Computed values

RbK5P2 (P3m1), +1.5% biaxial strain in the (0001) plane
functional: HSE
computed smallest direct gap: 0.784 eV
total energy per atom referenced to zero strain: 1.843 meV per atom
mean in-plane stress σ∥ (positive = tensile): 0.527 GPa

Sb4Se3 (Pnma)
functional: PET-OMat-S+D3(BJ) (machine-learned potential)
remark: doubtful: it relaxed to a cell whose proportions differ from the given one's by over 8%
heat of formation: -0.06 eV atom⁻¹